Computed values

* aqueous cleavage of the Si-O bond of Si(CH2Cl)(OH)2-OSiH3 (a cluster model of a low-k film or a silane's monolayer) by acid hydrolysis with H3O⁺, 3 further explicit waters, etchant at 1 mol/L, associative path: ωB97M-V/SMD//B3LYP-D4 (remark: this method missed its lab check; the change with temperature is unreliable; probably too high, as the hydronium must stay beside the bond) effective activation Gibbs energy at 80 °C (maximum rise above the lowest preceding minimum, reactants included) 105.5 kJ mol⁻¹, log10(k_Eyring/s⁻¹) per bond at 80 °C with 1 mol/L etchant -2.7, effective activation Gibbs energy at 160 °C (maximum rise above the lowest preceding minimum, reactants included) 122.6 kJ mol⁻¹, log10(k_Eyring/s⁻¹) per bond at 160 °C with 1 mol/L etchant -1.8
* amorphous ZrSiO4, reaction Si-O + H2O → Si-OH + H-O of one molecule with one Si-O bond, at one 1.64 Å bond picked as typical, with the attacked Si bonded to 4 O, and the leaving O to 1 Si and 2 Zr at angles of 113° and 132° to the bond: PBE0-D3(BJ) on r²SCAN+rVV10 geometries (remark: the same calculation in r2SCAN+rVV10 missed its lab check on reaction energies; a learned potential made the glass; other bonds change too; the search is unsure in glasses with a metal) reaction energy relative to the gas-phase molecule and the pristine glass (negative = exothermic) 0.19 eV
* bare amorphous InGaZnO4, surface Zn atom (bonded to 3 O, and to Cl of the adsorbate; 1.7 Å below the adsorbate-free surface's top heavy atom) beside intact adsorbed Si2Cl6, coverage 0.86 per nm²: PBEsol ΔSCF on r²SCAN+rVV10 geometries (remark: its lab check passed, but had no case like this; one small patch, and a learned potential made the glass; at best metastable, as a reacted form is lower) Zn 2p3/2 relative binding energy (substrate line set to zero) 0.45 eV
* an isolated pair of neutral Sn and Xe atoms, lowest electronic state found, relative to the separate atoms: scalar-relativistic ωB97M-V (remark: not checked against measurements) pair interaction energy at an interatomic distance of 1.4 Å 67.41 eV, pair interaction energy at an interatomic distance of 1.5 Å 47.69 eV, pair interaction energy at an interatomic distance of 1.6 Å 33.88 eV, pair interaction energy at an interatomic distance of 1.8 Å 17.08 eV, pair interaction energy at an interatomic distance of 2 Å 8.503 eV, pair interaction energy at an interatomic distance of 2.2 Å 4.137 eV
* otherwise H-covered Si(110), reaction Si2H6(g) → Si2H5* + H* (dissociative adsorption) at two bonded surface atoms (bare Si and bare Si), 1.25 nm² cell: HSE06-D3(BJ)//r²SCAN+rVV10 with a CCSD(T) cluster correction (remark: not checked against measurements) adsorption energy before reaction (negative if bound) -0.51 eV, ΔE_rxn from the separated reactants to the product -2.48 eV
* CuS₂ (#58): GGA-PBEsol lattice parameter a 4.6493 Å, lattice parameter b 5.7371 Å, unit-cell parameter c 3.5483 Å
* 3C-GaP, N_P, in its lowest form at each charge: HSE (remark: not checked against measurements) relaxation volume of the defect with charge 0 -22.6 Å³, slope of the defect formation energy versus biaxial strain in the (001) plane (tensile positive) for charge state 0 141 meV/%, ∂E_form/∂ε for [110] uniaxial loading with free lateral relaxation, tensile strain positive, charge 0 69 meV/%
* gaseous ZnMe(OPh), name: methyl(phenoxo)zinc: ωB97X-D3(BJ) Zn–C distance (center to ligand) 1.922 Å, r(Zn-O) 1.795 Å, angle C-Zn-O 176 degrees
* silanol-terminated SiO₂ (α-cristobalite, (101) face) with 4.9 single ≡Si–OH sites per nm², C atom (in C9H24HfN3; bonded to 3 H and N; one of 3 alike) of the adsorbed product of the step O-H* + Hf(NEtMe)4 → O-Hf(NEtMe)3* + HNEtMe, coverage 0.61 per nm²: r²SCAN+rVV10 (remark: the product may have lower forms) C-H bond length (min) 1.09 Å, longest C–H bond length 1.10 Å, bond length d(C-N) 1.46 Å, Δz above the uppermost heavy atom of the adsorbate-free surface 1.1 Å
* polar Pca2₁ Hf₀.₅Zr₀.₅O₂ containing Ca on 3.12% of cation sites together with compensating O-site vacancies on 1.56% of O sites, (111) film at -3% biaxial strain, one quasi-random Zr16Hf15CaO63 cell, uniform polarization reversal with oxygen crossing the cation planes, through Pbcm: r²SCAN (remark: not checked against measurements) transition-state energy for polarization switching, relative to the initial polar state 137.4 meV per formula unit, energy offset of the reversed-polarization state from the starting state, without dopant migration 2.7 meV per formula unit, P_s along c (ΔP/2) 65.9 μC/cm²
* LuAl₂ (#227), Luᵢ: PBEsol + transition-state theory with r²SCAN vibrations (remark: the same calculation in r2SCAN missed its lab check on diffusion in compounds; its lowest form is Lu on Al's site plus Al interstitial; a lower path may exist) log10 D_d (D_d in cm²/s, diffusivity of the defect itself, T = 300 °C) -15.0
* F⁻-induced rupture of the Si–Si bond in the model SiGe cluster SiH₂(OH)-Si(GeH₃)₃ in water, 3 further explicit waters, etchant at 1 mol/L, associative path: LC-ωPBE-D3(BJ)/SMD//B3LYP-D4 (remark: this method missed its lab check; the change with temperature is unreliable) log10(k_Eyring/s⁻¹) per bond at 80 °C with 1 mol/L etchant 2.4
* (Zr_MoV_Te) pair in suspended monolayer 2H-MoTe₂: HSE (remark: such values missed their lab check) charge-state transition level (+/0) referenced to the VBM 0.16 eV, charge-state transition level (+/0) under the CBM 1.41 eV, (+1/0) charge transition level relative to the vacuum level -5.05 eV, charge-state transition level (0/-) referenced to the VBM 0.59 eV, charge-state transition level (0/-) under the CBM 0.98 eV, (0/-1) charge transition level relative to the vacuum level -4.63 eV
* bare Ru(0001) surface, reaction HfCl4 → HfCl3* + Cl* at a full inhibitor layer of N,N-dimethylaniline (bound by PhNMe2 → C8H10N* + ½ H2; 1.9 per nm²), 1.57 nm² cell: r²SCAN+rVV10 (remark: the inhibitors move aside, over an unknown barrier) transition-state Bader charge of the reacting Hf atom 2.10 e, transition-state Bader charge of the reacting Cl atom -0.57 e
* bare Mo(110) surface, inhibitor layer of pinacolborane (bound by HBpin → BC6H12O2* + ½ H2), 1.54 nm² cell, 0.7 molecules per nm²: r²SCAN+rVV10 (remark: this form may be reached only by further steps) van der Waals footprint of the molecules as a fraction of the surface area 0.25, diameter of the largest pinhole in the layer 8.4 Å, mean thickness of the molecular layer, from the surface to each molecule's top atom 5.5 Å
* non-crystalline In–Ga–Zn oxide with [In]:[Ga]:[Zn] = 1:1:2, O atom (of a hydroxyl; neighbours Zn at 1.96 Å (which has 4 O), In at 2.13 Å (5 O); H at 0.979 Å; 0.98 Å from the defect) at interstitial H (charge +1; as a hydroxyl; nearest metals Zn at 2.3 Å, In at 2.5 Å, Zn at 2.6 Å, In at 2.7 Å and Zn at 3.2 Å): r²SCAN (remark: not checked against measurements; a learned potential made the glass; without the cell's charged background, about 0.2 eV higher per unit of positive charge; with the core hole its sign may differ) initial-state O 1s binding energy relative to the average for oxygen in the defect-free film 0.19 eV, O 1s binding energy shift in the initial-state approximation, relative to the same atom without the defect 1.03 eV
* one Hf atom on a perfect, vacancy-free 1H-MoTe₂ ML sheet (freestanding): HSE06+rVV10 on r²SCAN+rVV10 geometries (remark: the same calculation in r2SCAN+rVV10 missed its lab check) maximum binding energy over all sites, relative to the free atom (positive = bound) 6.53 eV
* gas-phase reaction AlH2(OiPr) → AlH3 + Me2CO: transition-state theory on ωB97M(2)//PBE0-D3(BJ) (remark: not checked against measurements; the saddle lies below the separated products) log10(k∞/s⁻¹) at 200 °C -2.6, log10(k∞/s⁻¹) at 300 °C 0.9, log10(k∞/s⁻¹) at 400 °C 2.7
* amorphous MoO₃ with 4.1 OH/nm² (model of the native oxide on Mo), reaction O-H* + MoCl5 → O-MoCl4* + HCl at a full inhibitor layer of butanethiol (bound by BuSH + OH* → C4H9S* + H2O; 4.1 per nm²), less one molecule per cell,, 1.46 nm² cell: HSE06-D3(BJ)//r²SCAN+rVV10 (remark: not checked against measurements; one patch of a glass that a learned potential made) reaction energy from the separated reactants to the separated products -0.13 eV
* non-crystalline In–Ga–Zn oxide with [In]:[Ga]:[Zn] = 5:1:3, H atom (neighbours In at 1.89 Å (which has 4 O), In at 2.06 Å (5 O); nearest O at 2.80 and 2.85 Å) at an O vacancy holding one H (charge +1; as H on metal; the missing O was bonded to 2 In and 1 Zn; nearest metals In at 2.1 Å, In at 2.1 Å, Zn at 2.2 Å, In at 3.2 Å and Zn at 3.2 Å): LAK on r²SCAN geometries (remark: such values missed their lab check, which had only other elements; a learned potential made the glass) electric quadrupole coupling constant C_Q of the ²H nucleus 0.050 MHz, EFG asymmetry parameter η 0.26
* amorphous HfO2 with 6.7 OH per nm², reaction [C6H5N]H* + Hf(OtBu)4 → [C6H5N]Hf(OtBu)3* + tBuOH (Hf(OtBu)4 = tetrakis(tert-butoxo)hafnium) at a full inhibitor layer of aniline (bound by aniline + OH* → C6H6N* + H2O; 4.2 per nm²), 1.19 nm² cell, gas at 10 Pa: transition-state theory on rev-vdW-DF2//r²SCAN+rVV10 (remark: not checked against measurements; crowded by its periodic images; from a constrained structure, not a true saddle; one patch of a glass that a learned potential made; the products lie above the transition state; with estimated vibrations) log10 of the site-normalized net reaction rate in s⁻¹ at 150 °C, with competing channels neglected -35.3, log10 of the site-normalized net reaction rate in s⁻¹ at 250 °C, with competing channels neglected -30.1, log10 of the site-normalized net reaction rate in s⁻¹ at 350 °C, with competing channels neglected -26.6
* SiO2 on Si(001) under 1.5% biaxial tension, Si dangling bond (backed by three Si, a centre of the Pb family) (charge -1; 0.7 Å into the Si from the interface; nearest its centre are Si at 0.0 Å, Si at 2.3 Å and Si at 2.4 Å) in a stack: PBEsol on HSE06 geometries (remark: atoms' shifts narrowly missed their lab check; one small model of the interface) initial-state contribution to the defect-induced Si 2p binding-energy shift of an atom 3.6 Å from the defect's center -0.37 eV, initial-state contribution to the defect-induced Si 2p binding-energy shift of an atom 3.7 Å from the defect's center -0.37 eV, initial-state contribution to the defect-induced Si 2p binding-energy shift of an atom 3.9 Å from the defect's center -0.39 eV, initial-state contribution to the defect-induced O 1s binding-energy shift of an atom 4.0 Å from the defect's center -0.34 eV, initial-state contribution to the defect-induced O 1s binding-energy shift of an atom 4.1 Å from the defect's center -0.37 eV, mean initial-state Si 2p core-level shift (CLS) in binding energy due to the defect for 3 atoms at 4.1 Å from its centre (lower in value of 2 inequivalent sets there) -0.41 eV
* Y,Ge-codoped polar orthorhombic (Pca2_1) ZrO₂ with Y on 6.25% and Ge on 3.12% of the cation sites and compensating vacancies on 1.56% of the O sites, stress-free, one quasi-random Zr29Y2GeO63 cell, uniform polarization reversal through the tetragonal structure: GGA-PBEsol (remark: the same calculation in r2SCAN+rVV10 missed its lab check; real films switch at far lower fields) forward intrinsic coercive field (maximum-slope estimate from the switching path) 8.9 MV/cm, intrinsic E_c from the steepest slope of the path (backward) 6.2 MV/cm
* reaction Nb(CH3)3Cl2(g) + 19/2 SiHCl3(g) → NbSi2(s) + 3 SiCl3CH3(g) + 9/2 SiCl4(g) + 3 H2(g) + 7/2 HCl(g): rev-vdW-DF2 (remark: this method missed its lab check, putting depositions too far uphill) electronic energy of reaction -1.66 eV, reaction free energy ΔG(T = 200 °C, p_i = 1 bar for each gas) -3.00 eV, reaction free energy ΔG(T = 300 °C, p_i = 1 bar for each gas) -3.26 eV, reaction free energy ΔG(T = 400 °C, p_i = 1 bar for each gas) -3.52 eV
* amorphous SiO2 with one OH group to six Si (modelled as Si36O75H6), reaction Si-O + HCl → Si-Cl + H-O of one molecule with one Si-O bond, at the bond with the lowest transition state found: r²SCAN+rVV10 (remark: barely checked against measurements; the glass is a bond-switching model; probably about 0.2 eV too low, to judge by coupled cluster on molecules; a higher saddle may lie on the way) energy barrier relative to the most stable pre-reaction complex at the bond 1.06 eV
* one Rh adatom on free-standing graphene with a ring vacancy, i.e. six atoms of one hexagon missing, where it lands: r²SCAN+rVV10 Bader charge of Rh 0.60 e, nearest-neighbor Rh–C distance 1.90 Å
* CH₂NH/γ-TiAl(110) (Al-terminated): detailed balance with unit sticking on r²SCAN+rVV10//rev-vdW-DF2 (remark: the same calculation in rev-vdW-DF2 missed its lab check on binding energies; the slab's lower magnetic state isn't used) common logarithm of the desorption rate coefficient k_des in s⁻¹ at 200 °C -0.5, common logarithm of the desorption rate coefficient k_des in s⁻¹ at 300 °C 2.7, common logarithm of the desorption rate coefficient k_des in s⁻¹ at 400 °C 4.9
* Bi/1H-MoS₂ monolayer with one upper-face S monovacancy (one Bi atom, no substrate), where it lands from below: r²SCAN+rVV10 Bader charge of Bi 0.52 e, Hirshfeld magnetic moment of Bi 1.76 μB, net spin moment 1 μB, nearest-neighbor Bi–S distance 2.58 Å
* bond-breaking step that turns adsorbed Hf(NH₂)Cl₂ into adsorbed Hf(NH₂)Cl plus chlorine adatom on Hf/N-terminated HfN(100): rev-vdW-DF2 (remark: this method puts whole depositions too far uphill; the program warned about an electronic state) surface reaction energy ΔE, each adsorbate in its own cell -0.04 eV
* OH on S's site in free-standing monolayer 1T-HfS2: HSE (remark: depends on the cell's size; such values missed their lab check) charge-state transition level (0/-) referenced to the VBM 2.06 eV, charge-state transition level (0/-) under the CBM 0.12 eV, (0/-1) charge transition level relative to the vacuum level -5.00 eV
* gas-phase dissociation MoCl(NCMe) → Mo(NCMe) + Cl, NCMe: acetonitrile: B2GP-PLYP-D3(BJ)//ωB97X-D3(BJ) (remark: not checked against measurements; a ground state's spin is unsure) 0 K bond dissociation energy 4.57 eV
* B4 ZnO, v_O, charge 0: r²SCAN (remark: such values missed their lab check, which had only other elements) Zn 2p binding-energy shift from the defect-free crystal in the initial-state approximation (average of 4 atoms 1.7 Å from the defect center) 1.03 eV, initial-state Zn 2p BE shift vs. pristine bulk (one atom, 3.3 Å from defect center) 0.03 eV